First-principles data

W3MoO12 (I4mm, tetragonal) ((001) in-plane biaxial strain of -1%) was studied in PBEsol, where its lattice constant a equals 7.449 Å, its c-axis lattice parameter equals 7.953 Å, its crystal density equals 6.317 g cm⁻³, its mean nearest-neighbour (NN) spacing equals 1.816 Å, its shortest O–neighbor distance in the first coordination shell equals 1.728 Å and its maximum distance from O to its first-shell neighbors equals 1.891 Å.
Hf3ZrO8 (P-42m, tetragonal) (ε_[001] = -2%, uniaxial) was studied in PBEsol, where its strain energy per atom equals 4.409 meV atom⁻¹ and its applied uniaxial stress (σ > 0 for tension) equals -6.643 GPa.
Within LDA, Pd3Ge2 (P-6m2, hexagonal) is found to have a theoretical Eg of 0.00 eV.
ZrSn3Se8 (R-3m, rhombohedral) was studied in PBEsol, where its K0 equals 32 GPa.
NiCdGe8 (C222, orthorhombic) was studied in PBEsol, where its E_form equals 0.11 eV/atom.
Li2NbBiO6 (R3, rhombohedral) ((0001) in-plane biaxial strain of +1.5%) was studied in PBEsol, where its lattice constant a equals 5.426 Å, its c-axis lattice parameter equals 14.22 Å, its crystal density equals 5.659 g cm⁻³, its mean nearest-neighbour (NN) spacing equals 2.028 Å, its shortest Nb–neighbor distance in the first coordination shell equals 1.908 Å and its maximum distance from Nb to its first-shell neighbors equals 2.125 Å.
A two-dimensional (2D) nanosheet of Mo4Se7S (strained +1% along both in-plane axes) was studied in MS2, where its electron effective mass m* equals 0.50 m_e.
Within RPBE, PtAu (Imma, orthorhombic) (remark: doubtful) is found to have a total-energy difference E − E(ordered R-3m) of 31.05 meV atom⁻¹.
In3GaSe2S2 (R3m, rhombohedral) ((0001) in-plane biaxial strain of -1%) was studied in LDA, where its electron effective mass m* equals 0.10 m_e.
Within HSE06@PBE, a two-dimensional (2D) nanosheet of MoW3S2Se6 (strained -3% along both in-plane axes) (remark: doubtful) is found to have an ionisation energy of 5.17 eV.
Within SCAN, C15 SrIr2 ((001) in-plane biaxial strain of -1%) is found to have an electronic DOS in a window of about ±0.2 eV centered on the Fermi energy of 1.007 states/eV per atom.
Within LDA, ScGaO3 (R32, rhombohedral) is found to have an E_form of -3.01 eV/atom.
CaF2 (Pnma) (-2% uniaxial strain along [010]) was studied in PET-OMat-S (machine-learned potential), where its strain energy per atom equals 1.457 meV atom⁻¹ and its applied uniaxial stress (σ > 0 for tension) equals -1.784 GPa.
Within GW (G0W0@PBE), B3 AlSb ((001) in-plane biaxial strain of +2%) is found to have a theoretical Eg of 1.40 eV. Experimentally, unstrained AlSb (F-43m) has a band gap of 1.58 eV (indirect).
Within PBE, HfWSiPd (Pmmm, orthorhombic) (in the unit cell of HfWSiGe) is found to have a mean nearest-neighbour (NN) spacing of 2.659 Å and an average Pd-site bond length (14 nearest neighbors) of 2.982 Å.
β-NaS (P63/mmc, hexagonal) ((11-20) biaxial strain, ε∥ = +3%, ε⊥ = 0) was studied in HSE06@PBE, where its theoretical direct band gap equals 2.237 eV.
Within PBE, κ-Fe3AlC (Pm-3m, cubic) is found to have an electronic DOS in a window of about ±0.2 eV centered on the Fermi energy of 0.936 states/eV per atom, a spin polarisation of the electronic states near the Fermi level of -57.50 % and a highest spin magnetic moment among all atomic sites of 0.990 μB.
Al2AsSb (R3m, rhombohedral) ((0001) in-plane biaxial strain of -0.75%) was studied in MACE-MPA-0 (machine-learned potential), where its min. optical phonon freq. at Γ (imag. as negative) equals 60.95 cm-1.
Within PBEsol, TaV3O8 (Cmmm, orthorhombic) ((100) in-plane biaxial strain of +0.8%) is found to have a cell volume per atom of 10.4 Å³ per atom.
LuGaO3 (P63/mmc, hexagonal) ((0001) in-plane biaxial strain of -0.5%) was studied in TPSS (remark: doubtful), where its strain energy per atom equals 0.522 meV atom⁻¹ and its avg. in-plane stress (+ = tension) equals -1.191 GPa.
Within r²SCAN, WNb2Mo3Co7 (R3m) is found to have a total magnetic moment per atom of 0.87 μB/atom.
HfWN2 (P-3m1, trigonal) was studied in PBEsol, where its crystal density equals 15.12 g cm⁻³, its mean nearest-neighbour (NN) spacing equals 2.206 Å, its lattice constant a equals 2.910 Å, its c-axis lattice parameter equals 5.849 Å and its average W-site bond length (6 nearest neighbors) equals 2.185 Å.
LaLuAl2O6 (I-42m, tetragonal) ((001) in-plane biaxial strain of +1%) was studied in PBE, where its theoretical direct band gap equals 3.969 eV.
Within PBEsol, MgCd2ZnO4 (R3m, rhombohedral) is found to have a min. optical phonon freq. at Γ (imag. as negative) of 35.02 cm-1.